r²SCAN + SOC gives monoclinic C11H18F3NO3 in P21/m, monoclinic a SOC-induced valence-band spin splitting of 0.00 meV, a spin-splitting parameter α of the valence band of 0.00 eV Å, a spin splitting ΔCB of 0.00 meV and a CB spin-splitting coefficient α of 0.00 eV Å.
r²SCAN predicts that orthorhombic TaAsO4 in Pnna, orthorhombic has an energy above hull (E_hull) of 52 meV/atom, a cohesive energy per atom of 5.98 eV per atom, a volumetric mass density of 6.65 g cm⁻³ and an E_form (SOC) of -2.276 eV per atom.